With r²SCAN, we obtain for Sr2AuZn2 in C2/m a C_abs/V of a small sphere in water (400–700 nm) of 36 μm²/μm³ and a C_abs/V of a small sphere in water (700–1350 nm) of 5.1 μm²/μm³.

Calculations on Ac2Sc2Ge2C in I4/mmm with r²SCAN yield a C_abs/V of a small sphere in water (400–700 nm) of 17 μm²/μm³ and a C_abs/V of a small sphere in water (700–1350 nm) of 4.4 μm²/μm³.